* tetragonal ordered Ga0.5Al0.5N (space group P4/mmm, tetragonal), +1.6% biaxial strain in the (001) plane: SCAN V/N 9.1 A^3/atom
* Nb2CGa MAX phase: WC density of electronic states g(E) within roughly 0.2 eV on either side of the Fermi level 0.441 states/eV per atom
* Mo4S7Se (space group Cm): LDA hole effective mass (harmonic mean over directions) 0.760 m_e
* ordered In0.5Ga0.5Se, atomically thin sheet, +2.4% biaxial strain in its plane: PBEsol calculated minimum direct band gap 1.300 eV
* hexagonal CsSr2AsCl2 (space group P-6m2, hexagonal): MACE-MPA-0 (machine-learned potential) (remark: without LO-TO splitting) highest Γ-point phonon frequency 181 cm-1
* cubic KBaH3 (space group Pm-3m, cubic): PBEsol calculated energy band gap 1.73 eV
* MgZn3O4 (space group P3m1), -1.2% biaxial strain in the (0001) plane: rigid-ion Morse (force field) V/N 11.6 A^3/atom
* rhombohedral SnPbGe2 (space group R3m, rhombohedral): PBE density of electronic states g(E) within roughly 0.2 eV on either side of the Fermi level 0.106 states/eV per atom
* wurtzite aluminum antimonide, +4.5% shear strain between [1-100] and [0001]: PBEsol (remark: doubtful) mean high-frequency relative permittivity 11.81 [experiment: unstrained AlSb (F-43m): electronic permittivity 10 (300 K)]
* cubic perovskite lithium tantalate: PET-MAD-S 1.6 (machine-learned potential) (remark: without LO-TO splitting) highest Γ-point phonon frequency 607 cm-1
* orthorhombic TlGaSeTe (space group Fmmm, orthorhombic), -1.6% uniaxial strain along [100]: HSE06@PBE (remark: doubtful: the k-points may have missed a band edge, or a crossing of bands) calculated energy band gap 0.61 eV
* hexagonal YCoAs (space group P63/mmc, hexagonal): PBE V/N 18.4 A^3/atom
* trigonal Ag2GaAlO4 (space group P-3m1, trigonal): GW (G0W0 from PBE) calculated energy band gap 2.29 eV
* monoclinic PdPt2Co3O6 (space group C2/m, monoclinic), at 16 GPa: r2SCAN+rVV10 V/N 9.6 A^3/atom
* cubic ScTiIr4 (space group F-43m, cubic): PET-MAD-S 1.6 (machine-learned potential) incompressibility 242 GPa
* MgCdZn4O6 (space group P2/m), +0.8% biaxial strain in the (001) plane: PBE strain energy E_s 1.274 meV per atom, mean in-plane normal stress in the tension-positive convention 2.355 GPa